Calculated properties

According to HSE, Mg23ZnSb4As4N8 (Pmm2) has a complexity factor of the holes in HSE06 of 1.3, a hole mass in HSE06, in the lightest direction of 0.13 mₑ, a hole mass in HSE06, in the heaviest direction of 0.72 mₑ, a least vertical distance from the holes' band to the next, near its edge, in HSE06 of 0.07 eV, an assured complexity factor of the holes in HSE06 of 1.3 and an assured density-of-states mass of the holes in HSE06 of 0.34 mₑ.